| Compound | Symmetry | System | Functional | Remark | Result |
|---|---|---|---|---|---|
| Ti9GeAs8 | P-6m2 | (20-21) surface | r2SCAN+rVV10 | - | surface energy σ 1.77 J/m2 |
| ThBaSbS | No. 129 | - | r2SCAN+rVV10 | - | shear modulus G 31 GPa; Young's modulus E 80 GPa |
| AgPS3 | No. 136 | - | r2SCAN+rVV10 | - | decomposition energy (negative if stable) 21 meV/atom |
| Ce3CBi | Pm-3m | - | r2SCAN+rVV10 | the magnetic order is undecided | maximum local magnetic moment 0.78 μB; magnetization 0.27 T; abs(P(E_F)) 49 %; energy of the lowest non-ferromagnetic order relative to the ferromagnetic state 2.7 meV per magnetic atom |